Computed values

Within r²SCAN, a Zn atom (bonded to 4 O; 2.99 Å from the defect) at an O vacancy (charge 0; the missing O was bonded to 1 In, 1 Ga and 2 Zn; nearest metals Zn at 2.1 Å, Ga at 2.2 Å, In at 2.3 Å, Zn at 2.4 Å and Zn at 3.0 Å) in amorphous InGaZnO4 of low density (4.75 g/cm³) (remark: such values missed their lab check; a learned potential made the glass) is found to have a ⁶⁷Zn quadrupole coupling constant (C_Q) of 30.4 MHz and a quadrupole asymmetry parameter η of 0.46.
A Zn atom (bonded to 4 O; 2.81 Å from the defect) at an O vacancy (charge +2; the missing O was bonded to 4 Zn; nearest metals Zn at 2.4 Å, Zn at 2.5 Å, Zn at 2.5 Å, Zn at 2.6 Å and Zn at 2.8 Å) in amorphous In-Zn oxide (In:Zn = 1:3) was studied in HSE06 on r2SCAN geometries (remark: such values missed their lab check; a learned potential made the glass; the sign means little, as η is near 1), where its ⁶⁷Zn quadrupole coupling constant (C_Q) equals -22.0 MHz.
Within LAK on r2SCAN geometries, a Zn atom (bonded to 4 O; 2.36 Å from the defect) at an O vacancy holding two H (charge +2; as one H on metal and a hydroxyl; the missing O was bonded to 2 Ga and 1 Zn; nearest metals Ga at 1.8 Å, Zn at 1.9 Å, Ga at 2.0 Å, Ga at 3.2 Å and Ga at 3.4 Å) in amorphous In-Ga-Zn-O (In:Ga:Zn = 1:1:4) (remark: such values missed their lab check; a learned potential made the glass) is found to have a ⁶⁷Zn quadrupole coupling constant (C_Q) of -15.3 MHz.
A Zn atom (bonded to 5 O at 1.98 to 2.25 Å) in amorphous In-Ga-Zn-O (In:Ga:Zn = 5:1:6) (defect-free, melt-quenched sample 1) was studied in r2SCAN with semicore states (remark: such values missed their lab check; a learned potential made the glass; the sign means little, as η is near 1), where its ⁶⁷Zn quadrupole coupling constant (C_Q) equals 13.7 MHz.
Within LAK on r2SCAN geometries, a Zn atom (bonded to 4 O; 3.47 Å from the defect) at an O vacancy (charge +2; the missing O was bonded to 2 In, 1 Ga and 1 Zn; nearest metals In at 2.4 Å, In at 2.5 Å, Zn at 2.6 Å, Ga at 2.8 Å and Zn at 2.9 Å) in amorphous In-Ga-Zn-O (In:Ga:Zn = 2:1:3) (remark: such values missed their lab check; a learned potential made the glass) is found to have a ⁶⁷Zn quadrupole coupling constant (C_Q) of -8.9 MHz.
A Zn atom (bonded to 3 O; to 4 O without the defect; 1.61 Å from the defect) at an O vacancy (charge 0; the missing O was bonded to 1 Ga and 2 Zn; nearest metals Ga at 1.5 Å, Zn at 1.6 Å, Zn at 2.0 Å, Zn at 3.5 Å and Zn at 3.6 Å) in amorphous In-Ga-Zn-O (In:Ga:Zn = 1:1:2) was studied in LAK on r2SCAN geometries (remark: such values missed their lab check; a learned potential made the glass), where its ⁶⁷Zn quadrupole coupling constant (C_Q) equals 18.6 MHz.
Within LAK on r2SCAN geometries, a Zn atom (bonded to 4 O; 3.75 Å from the defect) at an O vacancy (charge +2; the missing O was bonded to 1 In, 2 Ga and 1 Zn; nearest metals Zn at 2.3 Å, In at 2.6 Å, Ga at 2.8 Å, Ga at 2.9 Å and Ga at 3.1 Å) in amorphous In-Ga-Zn oxide (In:Ga:Zn = 1:3:6) (remark: such values missed their lab check; a learned potential made the glass) is found to have a ⁶⁷Zn quadrupole coupling constant (C_Q) of 43.1 MHz.
A Zn atom (bonded to 4 O; 3.23 Å from the defect) at interstitial H (charge -1; as H on metal; nearest metals Zn at 1.7 Å, In at 2.0 Å, Ga at 2.9 Å, Zn at 2.9 Å and Zn at 3.2 Å) in amorphous In-Ga-Zn-O (In:Ga:Zn = 3:1:2) was studied in r²SCAN (remark: such values missed their lab check; a learned potential made the glass; usually not the lowest form at this charge), where its ⁶⁷Zn quadrupole coupling constant (C_Q) equals 17.4 MHz and its quadrupole asymmetry parameter η equals 0.48.
A Zn atom (bonded to 4 O; 2.33 Å from the defect) at interstitial H (charge -1; as H on metal; nearest metals Zn at 1.6 Å, In at 2.0 Å, Zn at 2.3 Å, Zn at 2.8 Å and In at 3.3 Å) in amorphous oxide of In and Zn in the atomic ratio 1:2 was studied in LAK on r2SCAN geometries (remark: such values missed their lab check; a learned potential made the glass; usually not the lowest form at this charge), where its ⁶⁷Zn quadrupole coupling constant (C_Q) equals -16.2 MHz.
Within LAK on r2SCAN geometries, a Zn atom (bonded to 4 O at 1.89 to 2.07 Å) in amorphous In-Ga-Zn-O (In:Ga:Zn = 1:3:2) (defect-free, melt-quenched sample 2) (remark: such values missed their lab check; a learned potential made the glass) is found to have a ⁶⁷Zn quadrupole coupling constant (C_Q) of 22.1 MHz.
Within LAK on r2SCAN geometries, a Zn atom (bonded to 4 O; 3.65 Å from the defect) at an O vacancy (charge +2; the missing O was bonded to 2 In, 1 Ga and 1 Zn; nearest metals In at 2.0 Å, Zn at 2.3 Å, Ga at 2.3 Å, In at 2.7 Å and In at 3.4 Å) in amorphous In-Ga-Zn-O (In:Ga:Zn = 4:2:3) (remark: such values missed their lab check; a learned potential made the glass; the structure isn't a minimum in HSE06) is found to have a ⁶⁷Zn quadrupole coupling constant (C_Q) of 30.8 MHz.
Within HSE06 on r2SCAN geometries, a Zn atom (bonded to 4 O; 3.52 Å from the defect) at an O vacancy (charge 0; the missing O was bonded to 4 Zn; nearest metals Zn at 1.5 Å, Zn at 1.7 Å, Zn at 2.0 Å, Zn at 2.1 Å and Zn at 2.8 Å) in amorphous Ga-Zn oxide (Ga:Zn = 1:5) (remark: such values missed their lab check; a learned potential made the glass) is found to have a ⁶⁷Zn quadrupole coupling constant (C_Q) of -18.3 MHz.
Within HSE06 on r2SCAN geometries, a Zn atom (bonded to 4 O; to 5 O without the defect; 2.21 Å from the defect) at an O vacancy (charge 0; the missing O was bonded to 2 Ga and 2 Zn; nearest metals Zn at 1.6 Å, Ga at 1.6 Å, Zn at 2.2 Å, Ga at 2.3 Å and Ga at 3.2 Å) in amorphous oxide of Ga and Zn in the atomic ratio 5:1 (remark: such values missed their lab check; a learned potential made the glass) is found to have a ⁶⁷Zn quadrupole coupling constant (C_Q) of 13.9 MHz.
A Zn atom (neighbours O at 1.93, 1.97 and 2.20 Å; H at 1.59 Å; nearest metal Zn at 2.78 Å; 1.59 Å from the defect) at an O vacancy holding one H (charge -1; as H on metal; the missing O was bonded to 2 In and 1 Zn; nearest metals In at 1.6 Å, In at 1.8 Å, Zn at 2.3 Å, In at 3.2 Å and In at 3.3 Å) in amorphous oxide of In and Zn in the atomic ratio 1:1 was studied in r²SCAN (remark: such values missed their lab check; a learned potential made the glass; the structure isn't a minimum in HSE06; it may ionize in a larger cell; metals trap two of the electrons, and in HSE06 such forms are almost never as stable as charge +1), where its ⁶⁷Zn quadrupole coupling constant (C_Q) equals 33.4 MHz and its quadrupole asymmetry parameter η equals 0.48.
Within HSE06 on r2SCAN geometries, a Zn atom (bonded to 4 O at 1.92 to 2.05 Å) (the lower in coupling of 2 such) in amorphous Ga-Zn oxide (Ga:Zn = 1:2) (defect-free, quenched sample 2) (remark: such values missed their lab check; a learned potential made the glass) is found to have a ⁶⁷Zn quadrupole coupling constant (C_Q) of -20.8 MHz.
Within r²SCAN, a Zn atom (bonded to 4 O at 1.96 to 2.05 Å) in amorphous In-Ga-Zn-O (In:Ga:Zn = 5:1:3) (defect-free, melt-quenched sample 4) (remark: such values missed their lab check; a learned potential made the glass) is found to have a ⁶⁷Zn quadrupole coupling constant (C_Q) of -7.3 MHz and a quadrupole asymmetry parameter η of 0.38.